Simulation summary

We ran DFT (LDA) on Hf2CoAuSn2 (R3m) and found that its hole mass (harmonic mean over directions) is 0.477 m_e.
We ran MACE-MPA-0+D3(BJ) (machine-learned potential) on a V_Te^0 center in Mo2S2SeTe (#156) (24-atom cell, from the pure elements) and found that its defect formation energy is 1.51 eV.
We ran DFT-PBE on a Si_Ge^0 center in GeSi2O6 (#5) (36-atom cell) and found that its mean outward shift of the defect site's first shell of neighbours is -0.122 Å and its largest shift of a host atom is 0.153 Å.
We ran revPBE on the (001) surface of Ni (Fm-3m) (8.7 Å film) and found that its density of states within about 0.2 eV of the Fermi level is 1.655 states/eV per atom, its spin polarisation near the Fermi level is -80.71 % and its largest spin moment on one atom is 0.776 μB.
When a V_S^0 center (site 3 of 3) in SnPb4S5 (#71) (30-atom cell, from the pure elements) is calculated with TPSS (remark: doubtful: it includes the strain energy of another functional's geometry), the defect formation energy is 2.12 eV.
When CuKH3 (#140) is calculated with DFT-PBEsol, the calculated gap between filled and empty levels is 0.000 eV.
We ran DFT (LDA) on a Se_S center (next to 3 Ti) in SnTiS4 (#164) (1 in 16) and found that its calculated gap between filled and empty levels is 0.193 eV.
When a N_C center (site 2 of 2) in Si3CGe2 (#8) (1 in 6) is calculated with DFT-PBEsol, the substitution energy is -1.62 eV.
We ran DFT-PBEsol on a F_i^0 center in SnGe2Si7 (#8) (30-atom cell, from the pure elements) (remark: doubtful: it includes the strain energy of another functional's geometry) and found that its defect formation energy is -1.87 eV.
We ran DFT-PBE on an As_Te center (next to 2 Bi and 1 Sb) in a sheet of BiSbSeTe2 (1 in 8) (remark: doubtful) and found that its net spin moment of the cell is 0.280 μB and its largest spin moment on one atom is 0.027 μB.
We ran vdW-DF on SnSi7 (#160) and found that its calculated gap between filled and empty levels is 0.167 eV.
We ran DFT-PBE on a Nb_W center in a sheet of tungsten ditelluride (1 in 12) (remark: doubtful: it includes the strain energy of another functional's geometry) and found that its substitution energy is -1.37 eV.